First-principles data

Task: estimate the r²SCAN+rVV10 result for NiMnTe₄ [P2/m].
Answer: stiffness coefficient c11 46.1 GPa, stiffness coefficient c12 26.9 GPa, stiffness coefficient c13 32.5 GPa, stiffness coefficient c22 105 GPa, stiffness coefficient c23 31.8 GPa and stiffness coefficient c33 98.4 GPa

Task: estimate the DFT (r2SCAN) result for HgBeS₂ [Cm].
Answer: stiffness coefficient c44 39.7 GPa, stiffness coefficient c55 33.3 GPa, stiffness coefficient c66 23.6 GPa, stiffness coefficient c15 0.5 GPa, stiffness coefficient c25 5.9 GPa and stiffness coefficient c35 -12.1 GPa

Task: estimate the r²SCAN+U result for YMnF₅ [C2/c].
Answer: stiffness coefficient c46 -9.8 GPa

Task: estimate the r²SCAN+rVV10 result for LaMgTe₂ [Amm2].
Answer: stiffness coefficient c11 85.1 GPa, stiffness coefficient c12 38.4 GPa, stiffness coefficient c13 40.7 GPa, stiffness coefficient c22 102 GPa, stiffness coefficient c23 23.3 GPa and stiffness coefficient c33 49.2 GPa

Task: estimate the DFT (r2SCAN) result for Li3Cu2O4 [C2/m].
Answer: stiffness coefficient c46 -14.1 GPa

Task: estimate the r²SCAN+rVV10 result for SiBCNH3Cl5 [P21/m] (remark: elastically unstable).
Answer: stiffness coefficient c46 2.2 GPa

Task: estimate the DFT (r2SCAN) result for Y₂Mg₂Pd₃ [C2/m].
Answer: stiffness coefficient c46 9.8 GPa

Task: estimate the DFT (r2SCAN) result for Pd₆AlSn [P4/mmm].
Answer: stiffness coefficient c11 207 GPa, stiffness coefficient c12 156 GPa, stiffness coefficient c13 157 GPa, stiffness coefficient c33 206 GPa, stiffness coefficient c44 79.4 GPa and stiffness coefficient c66 76.8 GPa

Task: estimate the DFT (r2SCAN) result for Sr2WO5 [C2/c].
Answer: stiffness coefficient c11 177 GPa, stiffness coefficient c12 36.2 GPa, stiffness coefficient c13 71.6 GPa, stiffness coefficient c22 154 GPa, stiffness coefficient c23 52.4 GPa and stiffness coefficient c33 238 GPa

Q: What does DFT (r2SCAN) give for ScCoC [P4₂/mmc]?
A: The stiffness coefficient c11 is 388 GPa, the stiffness coefficient c12 is 77.2 GPa, the stiffness coefficient c13 is 63.5 GPa, the stiffness coefficient c33 is 228 GPa, the stiffness coefficient c44 is 53.0 GPa and the stiffness coefficient c66 is 43.5 GPa.

Q: What does DFT (r2SCAN) give for BaMg₁₃ [Fm-3c]?
A: The stiffness coefficient c11 is 78.0 GPa, the stiffness coefficient c12 is 11.5 GPa and the stiffness coefficient c44 is 21.3 GPa.

Task: estimate the DFT (r2SCAN) result for BaAuIn6 [P4/mmm].
Answer: stiffness coefficient c11 66.9 GPa, stiffness coefficient c12 37.4 GPa, stiffness coefficient c13 37.4 GPa, stiffness coefficient c33 86.1 GPa, stiffness coefficient c44 23.7 GPa and stiffness coefficient c66 20.8 GPa

Task: estimate the DFT (r2SCAN) result for Sc₄PdPt₅ [C2/m].
Answer: stiffness coefficient c44 62.7 GPa, stiffness coefficient c55 22.0 GPa, stiffness coefficient c66 55.4 GPa, stiffness coefficient c15 -7.9 GPa, stiffness coefficient c25 0.6 GPa and stiffness coefficient c35 -6.6 GPa

Q: What does DFT (r2SCAN) give for Ag₃Au₄Al [P4/mmm]?
A: The stiffness coefficient c11 is 151 GPa, the stiffness coefficient c12 is 110 GPa, the stiffness coefficient c13 is 121 GPa, the stiffness coefficient c33 is 145 GPa, the stiffness coefficient c44 is 45.5 GPa and the stiffness coefficient c66 is 29.4 GPa.

Task: estimate the r²SCAN+U result for Be₃Mn₄Si₃O₁₂Se [P-43n].
Answer: stiffness coefficient c11 170 GPa, stiffness coefficient c12 96.3 GPa and stiffness coefficient c44 54.3 GPa

Q: What does r²SCAN+U give for Sr₂Mn(OH)₆ [P2₁/c]?
A: The stiffness coefficient c11 is 75.8 GPa, the stiffness coefficient c12 is 44.1 GPa, the stiffness coefficient c13 is 36.8 GPa, the stiffness coefficient c22 is 100 GPa, the stiffness coefficient c23 is 38.0 GPa and the stiffness coefficient c33 is 84.0 GPa.

Q: What does r²SCAN+rVV10 give for La₆SbSe₅ [C2/m]?
A: The stiffness coefficient c44 is 59.8 GPa, the stiffness coefficient c55 is 59.4 GPa, the stiffness coefficient c66 is 39.5 GPa, the stiffness coefficient c15 is -28.1 GPa, the stiffness coefficient c25 is 28.1 GPa and the stiffness coefficient c35 is -0.1 GPa.

Task: estimate the DFT (r2SCAN) result for Ca₂ScNbO₆ [C2/m].
Answer: stiffness coefficient c11 298 GPa, stiffness coefficient c12 85.1 GPa, stiffness coefficient c13 124 GPa, stiffness coefficient c22 290 GPa, stiffness coefficient c23 110 GPa and stiffness coefficient c33 301 GPa

Task: estimate the r²SCAN+U result for V₄O₅(PO₄)₂ [P1].
Answer: stiffness coefficient c24 -2.6 GPa, stiffness coefficient c25 5.1 GPa, stiffness coefficient c26 -28.3 GPa, stiffness coefficient c34 -13.3 GPa, stiffness coefficient c35 15.1 GPa and stiffness coefficient c36 13.3 GPa

Q: What does DFT (r2SCAN) give for Sc₇Ge₂Te₂ [Imm2]?
A: The stiffness coefficient c11 is 135 GPa, the stiffness coefficient c12 is 60.4 GPa, the stiffness coefficient c13 is 47.8 GPa, the stiffness coefficient c22 is 114 GPa, the stiffness coefficient c23 is 55.1 GPa and the stiffness coefficient c33 is 124 GPa.

Task: estimate the DFT (r2SCAN) result for Sc₅PtZn₄ [P4/mmm].
Answer: stiffness coefficient c11 133 GPa, stiffness coefficient c12 76.0 GPa, stiffness coefficient c13 70.2 GPa, stiffness coefficient c33 128 GPa, stiffness coefficient c44 71.7 GPa and stiffness coefficient c66 74.0 GPa

Task: estimate the DFT (r2SCAN) result for Ta₂PdPt [Cmmm].
Answer: stiffness coefficient c44 141 GPa, stiffness coefficient c55 33.6 GPa and stiffness coefficient c66 140 GPa

Task: estimate the DFT (r2SCAN) result for ZrGa2Ge [I4/mmm].
Answer: stiffness coefficient c11 180 GPa, stiffness coefficient c12 100 GPa, stiffness coefficient c13 64.8 GPa, stiffness coefficient c33 130 GPa, stiffness coefficient c44 20.8 GPa and stiffness coefficient c66 89.4 GPa

Q: What does DFT (r2SCAN) give for La₄Ru₂Pd [Fdd2]?
A: The stiffness coefficient c11 is 68.5 GPa, the stiffness coefficient c12 is 43.5 GPa, the stiffness coefficient c13 is 32.1 GPa, the stiffness coefficient c22 is 65.3 GPa, the stiffness coefficient c23 is 33.5 GPa and the stiffness coefficient c33 is 91.7 GPa.

Task: estimate the DFT (r2SCAN) result for Hf₃O [R-3c].
Answer: stiffness coefficient c11 258 GPa, stiffness coefficient c12 116 GPa, stiffness coefficient c13 99.8 GPa, stiffness coefficient c33 277 GPa, stiffness coefficient c44 101 GPa and stiffness coefficient c14 -12.7 GPa

Task: estimate the DFT (r2SCAN) result for SrZr(AsO4)2 [C2/m].
Answer: stiffness coefficient c11 69.9 GPa, stiffness coefficient c12 41.0 GPa, stiffness coefficient c13 24.9 GPa, stiffness coefficient c22 178 GPa, stiffness coefficient c23 52.6 GPa and stiffness coefficient c33 102 GPa

Q: What does r²SCAN+rVV10 give for BaSb₂Se₄ [P2₁/c]?
A: The stiffness coefficient c44 is 18.0 GPa, the stiffness coefficient c55 is 22.2 GPa, the stiffness coefficient c66 is 14.6 GPa, the stiffness coefficient c15 is 1.5 GPa, the stiffness coefficient c25 is 1.8 GPa and the stiffness coefficient c35 is 2.3 GPa.

Task: estimate the r²SCAN+U result for Sr5BiNi2O10 [I4/mmm].
Answer: stiffness coefficient c11 202 GPa, stiffness coefficient c12 75.0 GPa, stiffness coefficient c13 80.3 GPa, stiffness coefficient c33 128 GPa, stiffness coefficient c44 65.8 GPa and stiffness coefficient c66 87.1 GPa

Task: estimate the r²SCAN+rVV10 result for Sb₄As₂Se₃ [C2/m].
Answer: stiffness coefficient c44 16.5 GPa, stiffness coefficient c55 25.2 GPa, stiffness coefficient c66 36.5 GPa, stiffness coefficient c15 12.0 GPa, stiffness coefficient c25 -1.5 GPa and stiffness coefficient c35 30.2 GPa

Q: What does DFT (r2SCAN) give for Ag₂Cr₂O₇ [P-1]?
A: The stiffness coefficient c11 is 56.4 GPa, the stiffness coefficient c12 is 38.5 GPa, the stiffness coefficient c13 is 41.4 GPa, the stiffness coefficient c22 is 71.3 GPa, the stiffness coefficient c23 is 43.5 GPa and the stiffness coefficient c33 is 83.8 GPa.

Q: What does r²SCAN+U give for Fe₃O₂F₄ [C2]?
A: The stiffness coefficient c46 is 10.1 GPa.

Task: estimate the r²SCAN+rVV10 result for SrC [C2/m].
Answer: stiffness coefficient c44 0.6 GPa, stiffness coefficient c55 7.8 GPa, stiffness coefficient c66 10.4 GPa, stiffness coefficient c15 -4.1 GPa, stiffness coefficient c25 3.7 GPa and stiffness coefficient c35 0.5 GPa